Computed values

PdThTe2 (space group P3m1, #156) | r2SCAN+rVV10 | energy above hull (E_hull): 45 meV per atom | cohesion energy: 5.04 eV atom⁻¹ | density ρ: 7.63 g/cm³ | formation energy with SOC: -1.082 eV atom⁻¹
PtS2 (space group Fd-3m, #227) | r²SCAN | r²SCAN energy gap without spin-orbit interaction: 1.53 eV; vs measured: PtS2 (P-3m1): band gap 0.95 eV (layer-type structure)
Sr2CuIO6 (space group I4/m, #87) | r²SCAN | magnitude of the Cu quadrupole coupling constant: 6.03 MHz | highest NQR transition frequency for Cu: 3.02 MHz | principal EFG component Vzz at the I site: -1.58 ×10²¹ V/m² | asymmetry parameter of the electric field gradient at I: 0.00 | magnitude of the I quadrupole coupling constant: 26.2 MHz | highest NQR transition frequency for I: 7.87 MHz
Sr2Ag4InGe3 (space group P-4m2, #115) | r²SCAN | average QTAIM charge of Sr: 1.42 e | average QTAIM charge of Ag: -0.45 e | average QTAIM charge of In: 0.20 e | average QTAIM charge of Ge: -0.42 e